With r2SCAN+D3(BJ), we obtain for orthorhombic VClBr3 (space group Pmn21) (pressure: 0.5 GPa) a spin polarization P close to the Fermi level of 100 %. With HLE17, we obtain for rhombohedral CsClF2 (space group R-3m) an electron effective mass m* of 2.73 m_0. With TASK, we obtain for GdSBr (space group P4/nmm) a maximum atom-resolved spin moment of 6.775 μ_B. Calculations on rhombohedral Sc4Pt2PdNi (space group R-3m) with DFT-r2SCAN yield a cell volume per atom of 17.3 Å3/atom. Calculations on hexagonal SnTe (space group P63/mmc) (starting from the NiAs-type structure) with DFT-PBEsol yield a reflectance at 589 nm of 65.50 %, a 589 nm refractive index of 4.579, an optical extinction coefficient at a wavelength of 589 nm of 4.686, a 193 nm refractive index of 0.552 and an optical extinction coefficient at a wavelength of 193 nm of 2.112. Experiment gives SnTe (rock salt, Fm-3m) a refractive index of 6.5 (300 K). With r2SCAN-L, we obtain for trigonal Pt4SnS6Se4 (space group P3m1) (pressure: 0.5 GPa) a calculated Eg of 0.30 eV. Calculations on tetragonal LaY2Co2B2O3 (space group I4/mmm) with r2SCAN+rVV10 yield a near-Fermi-level density of states (DOS, window half-width ≈ 0.2 eV) of 0.288 states/eV per atom. Calculations on triclinic C3I6 (space group P-1) with HSE06+D3(BJ) yield a calculated minimum direct band gap of 1.709 eV. With DFT-r2SCAN, we obtain for Sc4SiSe2S (space group Fmmm) a unit-cell edge length a of 7.629 Å, a unit-cell parameter b of 7.636 Å, a cell parameter along the c axis of 10.86 Å, a ρ of 4.177 g/cm3 and an average nearest-neighbor distance of 2.676 Å. With rev-vdW-DF2, we obtain for monoclinic WPtS3Se (space group Pm) a cell volume per atom of 19.6 Å3/atom. With N12, we obtain for rhombohedral PbZrO3 (space group R-3c) an enthalpy of formation of -2.47 eV/atom. Calculations on NbAgGe2 (space group P4/nmm) with DFT-HSE06 (remark: without LO-TO splitting) yield a top zone-centre optical mode of 258 cm-1. With PET-OMAD-S (machine-learned potential), we obtain for trigonal ordered NbS0.5Se0.5Te (space group P3m1) (P3m1 atomic arrangement with 20% mixed pairs) (remark: doubtful: it includes the strain energy of another functional's geometry) an enthalpy of formation of -0.72 eV/atom. With HSE06@PBE, we obtain for CdHgZn2Te4 (space group Cm) (-1% biaxial strain in the (001) plane) a calculated Eg of 1.13 eV. With WC, we obtain for tetragonal KNaSe (space group P4/nmm) a calculated minimum direct band gap of 2.070 eV. Calculations on trigonal Hf6PtSn (space group P-3) with MS2 yield a near-Fermi-level density of states (DOS, window half-width ≈ 0.4 eV) of 0.846 states/eV per atom. With DFT-HSE06, we obtain for orthorhombic-I ZrO2 (space group Pbca) (-1.6% equibiaxial strain in (001)) a calculated Eg of 5.53 eV. In the lab, ZrO2 (phase not stated) shows a band gap of 5.8 eV (gate oxide). Calculations on Rb2MgMnF6 (space group Fm-3m) (spins alternating (001) planes) with DFT-r2SCAN yield a maximum atom-resolved spin moment of 4.617 μ_B and an energy difference ΔE with respect to the ferromagnetically initialised state of -0.78 meV per Mn atom. Calculations on MgLuCu2 (space group P4/mmm) with WC yield a near-Fermi-level density of states (DOS, window half-width ≈ 0.2 eV) of 0.488 states/eV per atom, an average Fermi velocity of 6.141 10⁵ m/s and a ΔE relative to Fm-3m of 35.47 meV/atom. Calculations on cubic WCu3 (space group Fm-3m) (-3.6% equibiaxial strain in (001)) with DFT-r2SCAN yield a cell volume per atom of 12.6 Å3/atom. With PET-OMAD-S (machine-learned potential), we obtain for triclinic AgGa3AsPSe2 (space group P1) an isotropic aggregate VS of 2.297 km s⁻¹ and an elastic Debye temperature θD of 269.6 K. With DFT (LDA), we obtain for cubic C4H12Br4FeP (space group F-43m) (pressure: 0.5 GPa) a magnetic moment per atom of 0.23 μB per atom. With r2SCAN+D3(BJ), we obtain for CuAu-ordered CuInS2 (space group P-4m2) ((001) plane strained biaxially by +1.6%, remaining dimensions unchanged) an E_strain of 4.708 meV/atom and a ⟨σ∥⟩ (tension positive) of 2.502 GPa. With vdW-DF-cx, we obtain for C14H8S6 (space group P21/c) (at 3 GPa) an electron effective mass m* of 1.73 m_0.